DFT results

* C₅H₄LiNO₃S in P-1, no. 2: r²SCAN+rVV10 formation energy from the elements -0.6 eV per atom
* Zr2Pd3 in Cmcm: r2SCAN formation energy from the elements -0.7 eV per atom
* V$_{8}$Ga$_{4}$CN$_{3}$ in P$\bar{3}$m1, No. 164: r2SCAN formation energy from the elements -0.8 eV per atom
* Ba$_{2}$OSe in Pmn2$_{1}$, No. 31: r²SCAN+rVV10 formation energy from the elements -2.5 eV per atom
* Sr$_{2}$Rh$_{2}$Ga in Immm, No. 71: r2SCAN formation energy from the elements -0.5 eV per atom
* Sr$_{2}$TmWO$_{6}$ in C2/m, No. 12: r²SCAN+U formation energy from the elements -3.2 eV per atom
* LaAu$_{2}$Sn$_{2}$ in I4/mmm, No. 139: r2SCAN formation energy from the elements -0.6 eV per atom
* CuAu$_{5}$Bi$_{4}$ in I4, No. 79: r2SCAN formation energy from the elements 0.0 eV per atom
* C10H12La2O16 in P21/c: r²SCAN+rVV10 formation energy from the elements -1.3 eV per atom
* LaRhAs$_{2}$ in Cmcm, No. 63: r2SCAN formation energy from the elements -1.1 eV per atom
* Ba$_{2}$BN$_{2}$H in Pnma, No. 62: r2SCAN formation energy from the elements -1.1 eV per atom
* La$_{4}$RhIn$_{12}$ in Im$\bar{3}$m, No. 229: r2SCAN formation energy from the elements -0.6 eV per atom
* Cs$_{2}$CaSnF$_{6}$ in Fm$\bar{3}$m, No. 225: r2SCAN formation energy from the elements -3.2 eV per atom
* C$_{11}$H$_{16}$N$_{2}$O$_{2}$SiW in P$\bar{1}$, No. 2: r²SCAN+rVV10 formation energy from the elements -0.2 eV per atom
* AgPdIO$_{6}$ in P$\bar{3}$1c, No. 163: r2SCAN formation energy from the elements -0.3 eV per atom
* Ca$_{3}$Au$_{4}$Bi in R$\bar{3}$m, No. 166: r2SCAN formation energy from the elements -0.7 eV per atom
* Ag2Te3 in R-3m: r²SCAN+rVV10 formation energy from the elements 0.0 eV per atom
* Ca$_{2}$RuGa$_{6}$ in P$\bar{3}$m1, No. 164: r2SCAN formation energy from the elements -0.4 eV per atom
* GeTaS$_{2}$ in P6$_{3}$/mmc, No. 194: r2SCAN formation energy from the elements -0.8 eV per atom
* SbSCl9 in R-3m: r²SCAN+rVV10 formation energy from the elements -0.7 eV per atom
* LaMg₂Sc in P4/mmm: r2SCAN formation energy from the elements -0.1 eV per atom
* Li$_{2}$SrPuCl$_{8}$ in P2/m, No. 10: r²SCAN+rVV10 formation energy from the elements -2.3 eV per atom
* Cs$_{2}$InCrCl$_{6}$ in Fm$\bar{3}$m, No. 225: r²SCAN+U+rVV10 formation energy from the elements -1.7 eV per atom
* Rb$_{3}$Ag$_{2}$PuCl$_{9}$ in C2/m, No. 12: r²SCAN+U formation energy from the elements -1.8 eV per atom
* BaMnO4 in P212121: r²SCAN+U formation energy from the elements -2.0 eV per atom; vs experimental value: BaMnO4 (Pnma): formation enthalpy -2.04 eV/atom
* Ba$_{3}$PbV$_{4}$O$_{14}$ in P$\bar{1}$, No. 2: r2SCAN formation energy from the elements -2.8 eV per atom
* europium hafnate in Fd$\bar{3}$m, No. 227: r2SCAN formation energy from the elements -3.6 eV per atom
* Cr(PO4)F in P-1: r²SCAN+U formation energy from the elements -2.3 eV per atom
* Sc$_{2}$Sn$_{3}$Bi in I4$_{1}$/amd, No. 141: r2SCAN formation energy from the elements -0.4 eV per atom
* Hf$_{4}$NbZn$_{5}$ in P4/mmm, No. 123: r2SCAN formation energy from the elements -0.2 eV per atom
* C$_{12}$H$_{12}$N$_{4}$NiO$_{4}$ in Fddd, No. 70: r²SCAN+rVV10 formation energy from the elements -0.3 eV per atom
* Ni$_{4}$PdPt$_{3}$ in P4mm, No. 99: r2SCAN formation energy from the elements -0.1 eV per atom